Calculated properties

r²SCAN+rVV10 gives the reaction PhCOOH → C7H5O2* + H* (by O-H scission, opening one of the surface's Si-O bonds; PhCOOH = benzoic acid) on methylated amorphous SiO2 (a model of SiOCH), with 2.8 Si-CH3 and 1.4 OH per nm² (1.45 nm² cell) (remark: one patch of a glass that a learned potential made; the slab may have a lower form) a d$_{TS}$(H–O) of the bond formed in the reaction of 1.01 Å, a d$_{TS}$(O–Si) of the bond formed in the reaction of 1.74 Å, an O–H separation at the saddle point for the bond that breaks of 1.53 Å, an O–Si separation at the saddle point for the bond that breaks of 2.27 Å and a lower limit of the transition-state imaginary frequency of 102 cm-1.